Calculated properties

crystal & symmetry & case & theory & remark & result \\
\hline
TiVSe$_{2}$Te$_{2}$ & Pm & sheet, 1L nanosheet & LDA & - & mean density of states in a window of roughly ±0.2 eV centred on E$_{F}$ 0.662 states/eV per atom; spin polarization ratio near the Fermi energy 34.23 %; maximum local spin moment 0.956 μ_B \\
CoTi & Pm$\bar{3}$m & (110) surface, 16.6 Å thick film & RPBE & doubtful & mean density of states in a window of roughly ±0.2 eV centred on E$_{F}$ 0.826 states/eV per atom \\
CsCl-type rhodium aluminide & - & (110) surface, 8.5 Å thick film & r²SCAN & - & mean density of states in a window of roughly ±0.2 eV centred on E$_{F}$ 0.381 states/eV per atom \\
NbSi$_{3}$C$_{4}$ & R3m & (11$\bar{2}$0) surface, 7.8 Å thick film & r2SCAN+rVV10 & - & mean density of states in a window of roughly ±0.2 eV centred on E$_{F}$ 0.171 states/eV per atom \\
SnSi2CGe2 & I-4m2 & - & r²SCAN & doubtful & mean density of states in a window of roughly ±0.2 eV centred on E$_{F}$ 0.270 states/eV per atom \\
Ti$_{4}$CS & I$\bar{4}$m2 & (100) surface, 6.7 Å thick film & RPBE & - & mean density of states in a window of roughly ±0.2 eV centred on E$_{F}$ 0.802 states/eV per atom \\
SnSb$_{2}$S$_{2}$Te$_{2}$ & R$\bar{3}$m & (10$\bar{1}$1) surface, 10.6 Å thick film & PBEsol & - & mean density of states in a window of roughly ±0.2 eV centred on E$_{F}$ 0.152 states/eV per atom \\
Si$_{3}$C$_{2}$Ge & I$\bar{4}$m2 & (100) surface, 8.1 Å thick film & PBE & - & mean density of states in a window of roughly ±0.2 eV centred on E$_{F}$ 0.183 states/eV per atom \\
HfWO4 & I-4m2 & (100) surface, 8.1 Å film & vdW-DF-cx & - & mean density of states in a window of roughly ±0.2 eV centred on E$_{F}$ 0.478 states/eV per atom \\
RhNiAl2 & P4/mmm & - & r²SCAN & - & mean density of states in a window of roughly ±0.2 eV centred on E$_{F}$ 0.404 states/eV per atom; mean Fermi velocity ⟨v$_{F}$⟩ 4.734 10⁵ m/s \\
Au2Al & - & (110) film, about 9 Å thick, with Hf for the outermost Al & PBEsol & - & mean density of states in a window of roughly ±0.2 eV centred on E$_{F}$ 0.433 states/eV per atom \\
HfTa$_{2}$C$_{3}$ & I4/mmm & (110) surface, 4.5 Å thick film & PBE & - & mean density of states in a window of roughly ±0.2 eV centred on E$_{F}$ 0.352 states/eV per atom \\
In & I4/mmm & (110) surface, 17.1 Å film & PBE & doubtful & mean density of states in a window of roughly ±0.2 eV centred on E$_{F}$ 0.514 states/eV per atom \\
NiCu5 & C2/m & (100) surface, 6.1 Å film & r²SCAN & - & mean density of states in a window of roughly ±0.2 eV centred on E$_{F}$ 0.464 states/eV per atom \\
orthorhombic cobalt ditelluride & - & (010) surface, 9.4 Å thick film & PBE & - & mean density of states in a window of roughly ±0.2 eV centred on E$_{F}$ 0.709 states/eV per atom; spin polarization ratio near the Fermi energy -8.73 % \\
Ti$_{3}$SeS$_{2}$ & Cm & (010) surface, 6.5 Å thick film & PBEsol & - & mean density of states in a window of roughly ±0.2 eV centred on E$_{F}$ 0.781 states/eV per atom \\
HfTi$_{2}$ & C2/m & - & r²SCAN & - & mean density of states in a window of roughly ±0.2 eV centred on E$_{F}$ 0.937 states/eV per atom \\
Si$_{4}$CGe$_{3}$ & Cm & - & r2SCAN+D3(BJ)-ATM & - & mean density of states in a window of roughly ±0.2 eV centred on E$_{F}$ 0.059 states/eV per atom \\
TiNbCN & P4/mmm & - & WC & - & mean density of states in a window of roughly ±0.2 eV centred on E$_{F}$ 0.387 states/eV per atom; mean Fermi velocity ⟨v$_{F}$⟩ 7.122 10⁵ m/s \\
alpha-niobium hemicarbide & Pnma & (100) surface, 16.3 Å thick film & PBE & - & mean density of states in a window of roughly ±0.2 eV centred on E$_{F}$ 0.532 states/eV per atom \\
Na & Pm-3n & (001) surface, 10.8 Å film & PW91 & - & mean density of states in a window of roughly ±0.2 eV centred on E$_{F}$ 0.532 states/eV per atom \\
MoN & P63/mmc & (11-20) surface, 7.1 Å film & LDA & - & mean density of states in a window of roughly ±0.2 eV centred on E$_{F}$ 0.597 states/eV per atom \\
β-MoNi$_{4}$ & - & (110) surface, 12.2 Å thick film & LDA & - & mean density of states in a window of roughly ±0.2 eV centred on E$_{F}$ 1.084 states/eV per atom \\
titanium diantimonide & I4/mcm & (101) surface, 10.8 Å thick film & r²SCAN & - & mean density of states in a window of roughly ±0.2 eV centred on E$_{F}$ 0.554 states/eV per atom \\
TaWMoP$_{3}$ & P3m1 & (11$\bar{2}$0) surface, 6.5 Å thick film & r²SCAN & - & mean density of states in a window of roughly ±0.2 eV centred on E$_{F}$ 0.823 states/eV per atom \\
PdAu$_{2}$ & I4/mmm & (001) surface, 5.9 Å thick film & PBE & doubtful & mean density of states in a window of roughly ±0.2 eV centred on E$_{F}$ 0.442 states/eV per atom \\
CoAgCu$_{2}$ & P$\bar{6}$m2 & (11$\bar{2}$0) surface, 3.9 Å thick film & PBEsol & - & mean density of states in a window of roughly ±0.2 eV centred on E$_{F}$ 0.611 states/eV per atom; spin polarization ratio near the Fermi energy -54.00 %; maximum local spin moment 1.847 μ_B \\
1T-titanium(IV) selenide & P$\bar{3}$m1 & sheet, 1L nanosheet & LDA (VWN) & - & mean density of states in a window of roughly ±0.2 eV centred on E$_{F}$ 0.317 states/eV per atom \\
PtCuAl$_{4}$ & R$\bar{3}$m & (11$\bar{2}$0) surface, 4.1 Å thick film & optB88-vdW & - & mean density of states in a window of roughly ±0.2 eV centred on E$_{F}$ 0.575 states/eV per atom \\
3R-niobium(IV) sulfide & - & sheet, 1L nanosheet & LDA & - & mean density of states in a window of roughly ±0.2 eV centred on E$_{F}$ 0.921 states/eV per atom \\
Pd$_{5}$Cu$_{2}$ & C2/m & (100) surface, 16.4 Å thick film & PBE & - & mean density of states in a window of roughly ±0.2 eV centred on E$_{F}$ 1.290 states/eV per atom \\
Ta$_{2}$NbGe$_{3}$Si$_{3}$ & C2 & (001) surface, 6.7 Å thick film & PBEsol & - & mean density of states in a window of roughly ±0.2 eV centred on E$_{F}$ 0.770 states/eV per atom \\